{"compound": "Ca2Pt4Zn3Ge", "space_group": "P-4m2, no. 115", "method": "DFT (r2SCAN)", "shortest Pt–Zn bond length [Å]": 2.47, "shortest Pt–Ge bond length [Å]": 2.50, "shortest Ca–Zn bond length [Å]": 3.18}
{"compound": "TlSr2YCl8", "space_group": "P2/m, no. 10", "method": "r2SCAN+rVV10 shifted to the HSE06 gap", "principal index of refraction at λ = 589 nm with vibration direction 39° from c": 1.74, "refractive index at 589 nm in a direction 40° from the a axis": 1.75, "nb(589 nm)": 1.78}
{"compound": "Rb2NaTiBr6", "space_group": "C2/m, no. 12", "method": "r2SCAN+U+rVV10", "mh* along b [m₀]": 2.9, "hole effective mass mh* at 16° from [100] [m₀]": 3.7, "hole effective mass mh* at 16° from the (001) normal [m₀]": 8.3}
{"compound": "Eu2AmMoO6", "space_group": "P-1", "method": "r2SCAN+U", "number of electrons in occupied 5f states per Am atom": 6.2, "occupied Am 5f band center relative to the Fermi level [eV]": -1.19, "number of electrons in occupied 4d states per Mo atom": 3.8, "occupied Mo 4d band center relative to the Fermi level [eV]": -4.40, "number of electrons in occupied 2p states per O atom": 4.8, "occupied O 2p band center relative to the Fermi level [eV]": -4.32}
{"compound": "primitive tetragonal HoRh4B4", "method": "DFT (r2SCAN)", "unscreened intraband plasma energy [eV]": 3.74, "lowest principal unscreened plasma frequency [eV]": 3.21, "−ε1/ε2 at 633 nm": 0.03, "αs (opaque sample) [%]": 44, "luminous transmittance T_lum for a 10 nm thin film [%]": 24, "average interband ε₂ between 800 and 2500 nm": 32}
{"compound": "calcium acetylide", "space_group": "I4/mmm, no. 139", "method": "DFT (r2SCAN)", "dNN(C–C) [Å]": 1.25, "shortest Ca–C bond length [Å]": 2.57}
{"compound": "CdMn2Cl6", "space_group": "C2/m, no. 12", "method": "r2SCAN+U+rVV10", "magnetic moment per atom [μB/atom]": 0.00}
{"compound": "KYbGeSe4", "space_group": "P21, no. 4", "method": "r2SCAN+rVV10", "density of states at the Fermi energy including spin-orbit interaction [per eV per atom]": 0.46}